compound  symmetry  method  result
Tl3Y3USe8  R-3m, rhombohedral  r2SCAN+rVV10  magnetisation μ_0M 0.051 T
CrNi3Rh2  C2/m  r2SCAN  magnetisation μ_0M 0.48 T; degree of spin polarisation at the Fermi energy -34 %
Ca2MnCrO6  P-1, triclinic  r2SCAN+U  magnetisation μ_0M 0.11 T
Tl2Np3TeO12  P-1, triclinic  r2SCAN+U  magnetisation μ_0M 0.10 T
Ti5VNi4  Pmma, orthorhombic  r2SCAN  magnetisation μ_0M 0.076 T; degree of spin polarisation at the Fermi energy 9 %
Y4Cu3In  Pmm2, orthorhombic  r2SCAN  magnetisation μ_0M 0.010 T; degree of spin polarisation at the Fermi energy -5 %
Rb2TlMo3F12  C2/m, monoclinic  r2SCAN+U  magnetisation μ_0M 0.10 T
VFeSb  P-3m1, trigonal  r2SCAN  magnetisation μ_0M 0.23 T; degree of spin polarisation at the Fermi energy -57 %
CaY3Ti4O12  P1, triclinic  r2SCAN+U  magnetisation μ_0M 0.15 T
RbNa2CrF8  P-1, triclinic  r2SCAN+U  magnetisation μ_0M 0.14 T
Y6ZrO12  R-3, rhombohedral  r2SCAN  magnetisation μ_0M 0.089 T
CaCuRhO4  C2/c, monoclinic  r2SCAN+U  magnetisation μ_0M 0.29 T; degree of spin polarisation at the Fermi energy -99 %